Q: What does r2SCAN+rVV10 give for monoclinic PbKGeBr5 [C2/c]?
A: The mean energy of the filled germanium 4s states measured from the valence band edge is -6.00 eV, the 4p orbital population per Ge atom (occupied states) is 1.7, the 4p orbital population per Br atom (occupied states) is 5.4 and the mean energy of the filled bromine 4p states measured from the valence band edge is -1.90 eV.

Q: What does r2SCAN+rVV10 give for monoclinic BiCsGeS4 [P21/c]?
A: The mean energy of the filled germanium 4s states measured from the valence band edge is -9.74 eV, the 4p orbital population per Ge atom (occupied states) is 2.2, the 3p orbital population per S atom (occupied states) is 4.7 and the mean energy of the filled sulfur 3p states measured from the valence band edge is -1.79 eV.

Q: What does r2SCAN+rVV10 give for Cs3TlIn2I6 [C2/m]?
A: The mean energy of the filled indium 5s states measured from the valence band edge is -2.49 eV, the 5p orbital population per In atom (occupied states) is 0.9, the 5p orbital population per I atom (occupied states) is 5.5 and the mean energy of the filled iodine 5p states measured from the valence band edge is -1.58 eV.

Q: What does r2SCAN+rVV10 give for triclinic GaTeSe2 [P1]?
A: The mean energy of the filled tellurium 5p states measured from the valence band edge is -2.37 eV, the 4p orbital population per Se atom (occupied states) is 4.4 and the mean energy of the filled selenium 4p states measured from the valence band edge is -2.77 eV.

Q: What does r2SCAN+rVV10 give for rhombohedral Li2KSbI6 [R-3]?
A: The mean energy of the filled iodine 5p states measured from the valence band edge is -1.49 eV.

Q: What does r2SCAN+rVV10 give for tetragonal InCuGeSe4 [I-4]?
A: The mean energy of the filled germanium 4s states measured from the valence band edge is -9.75 eV, the 4p orbital population per Ge atom (occupied states) is 2.2, the 4p orbital population per Se atom (occupied states) is 4.5 and the mean energy of the filled selenium 4p states measured from the valence band edge is -3.04 eV.

Task: estimate the r2SCAN+rVV10 result for tetragonal TiK2I2Cl4 [I4/mmm].
Answer: mean energy of the filled chlorine 3p states measured from the valence band edge -2.38 eV

Q: What does r2SCAN+rVV10 give for trigonal LaAgCs2I6 [P-3m1]?
A: The mean energy of the filled lanthanum 4f states measured from the valence band edge is -1.15 eV, the 5p orbital population per I atom (occupied states) is 5.5 and the mean energy of the filled iodine 5p states measured from the valence band edge is -1.66 eV.

Task: estimate the r2SCAN+rVV10 result for In4SeS5 [Pmmn].
Answer: mean energy of the filled sulfur 3p states measured from the valence band edge -2.40 eV

Task: estimate the r2SCAN+rVV10 result for Sr2GeTe4 [P21/m].
Answer: mean energy of the filled tellurium 5p states measured from the valence band edge -2.10 eV

Task: estimate the r2SCAN+rVV10 result for KLiPbS2 [C2/m].
Answer: mean energy of the filled sulfur 3p states measured from the valence band edge -1.50 eV

Task: estimate the r2SCAN+rVV10 result for trigonal LaCaKCl6 [P-31c].
Answer: mean energy of the filled chlorine 3p states measured from the valence band edge -0.86 eV

Task: estimate the r2SCAN result for monoclinic VCe8S17 [C2/m].
Answer: mean energy of the filled sulfur 3p states measured from the valence band edge -2.63 eV

Q: What does r2SCAN+rVV10 give for tetragonal MgLa2Te4 [I-42d]?
A: The mean energy of the filled tellurium 5p states measured from the valence band edge is -2.16 eV.

Q: What does r2SCAN+rVV10 give for tetragonal AlCd2AgTe4 [I-42m]?
A: The mean energy of the filled tellurium 5s states measured from the valence band edge is -11.04 eV, the 5p orbital population per Te atom (occupied states) is 4.8 and the mean energy of the filled tellurium 5p states measured from the valence band edge is -2.32 eV.

Q: What does r2SCAN+rVV10 give for orthorhombic Ag3Dy2RbTe5 [Cmcm]?
A: The mean energy of the filled tellurium 5s states measured from the valence band edge is -11.20 eV, the 5p orbital population per Te atom (occupied states) is 4.7 and the mean energy of the filled tellurium 5p states measured from the valence band edge is -2.62 eV.

Task: estimate the r2SCAN+U result for cubic CrIn2LiCl6 [Fm-3m].
Answer: mean energy of the filled chlorine 3p states measured from the valence band edge -2.50 eV

Q: What does r2SCAN give for tetragonal RbTlS2H2 [I4/m]?
A: The mean energy of the filled hydrogen 1s states measured from the valence band edge is -4.51 eV, the 3p orbital population per S atom (occupied states) is 4.8 and the mean energy of the filled sulfur 3p states measured from the valence band edge is -1.73 eV.

Q: What does r2SCAN+rVV10 give for tetragonal HfK4Te4 [P42/nmc]?
A: The mean energy of the filled tellurium 5p states measured from the valence band edge is -1.10 eV.

Task: estimate the r2SCAN+U+rVV10 result for trigonal NpCuNaCl6 [P-31c].
Answer: mean energy of the filled chlorine 3p states measured from the valence band edge -3.10 eV

Task: estimate the r2SCAN+rVV10 result for monoclinic GdK3Cl6 [P21/c].
Answer: mean energy of the filled chlorine 3p states measured from the valence band edge -0.84 eV

Q: What does r2SCAN+U give for monoclinic PuK2Br2Cl4 [C2/m]?
A: The mean energy of the filled bromine 4p states measured from the valence band edge is -0.96 eV, the 3p orbital population per Cl atom (occupied states) is 5.4 and the mean energy of the filled chlorine 3p states measured from the valence band edge is -1.64 eV.

Q: What does r2SCAN+rVV10 give for monoclinic In2TlK3Br6 [C2/m]?
A: The mean energy of the filled indium 5s states measured from the valence band edge is -2.15 eV, the 5p orbital population per In atom (occupied states) is 0.8, the 4p orbital population per Br atom (occupied states) is 5.6 and the mean energy of the filled bromine 4p states measured from the valence band edge is -1.99 eV.

Q: What does r2SCAN give for monoclinic RbPHS3 [C2/m]?
A: The mean energy of the filled sulfur 3p states measured from the valence band edge is -2.25 eV.

Task: estimate the r2SCAN+rVV10 result for tetragonal ZrK4Te4 [P42/nmc].
Answer: mean energy of the filled tellurium 5p states measured from the valence band edge -1.06 eV

Q: What does r2SCAN+rVV10 give for orthorhombic Sc2TeS2 [Immm]?
A: The mean energy of the filled sulfur 3p states measured from the valence band edge is -3.07 eV.

Q: What does r2SCAN+rVV10 give for tetragonal MnNa2Ge2Se6 [I4/mcm]?
A: The mean energy of the filled selenium 4p states measured from the valence band edge is -2.28 eV.

Task: estimate the r2SCAN+rVV10 result for monoclinic PaBa2Na3Te6 [C2/m].
Answer: mean energy of the filled tellurium 5s states measured from the valence band edge -9.67 eV, 5p orbital population per Te atom (occupied states) 4.9 and mean energy of the filled tellurium 5p states measured from the valence band edge -1.28 eV

Q: What does r2SCAN+rVV10 give for monoclinic CdLa2Cl8 [C2/m]?
A: The mean energy of the filled chlorine 3p states measured from the valence band edge is -1.58 eV.

Task: estimate the r2SCAN+rVV10 result for monoclinic ThCaCs2Te4 [P2/m].
Answer: mean energy of the filled tellurium 5s states measured from the valence band edge -9.78 eV, 5p orbital population per Te atom (occupied states) 4.9 and mean energy of the filled tellurium 5p states measured from the valence band edge -1.25 eV

Q: What does r2SCAN give for NaCuZrSe2S [Cmcm]?
A: The mean energy of the filled sulfur 3p states measured from the valence band edge is -3.79 eV.

Q: What does r2SCAN+rVV10 give for BaLaAuTeSe2 [Cmcm]?
A: The mean energy of the filled selenium 4p states measured from the valence band edge is -2.31 eV.